First-principles data

When the recoil ejection of WCl from the surface of clean W(110) + 10.6 Cl/nm² (COM kick to WCl along the outward normal, E_recoil = 10.86 eV, 10 W-W bonds to slab, group's W at depth 2.38 Å from topmost atom, A_cell = 0.85 nm², T = 0 K, one run) is calculated with r2SCAN molecular dynamics, the max. displacement in the slab as the WCl group gets clear is 0.82 Å.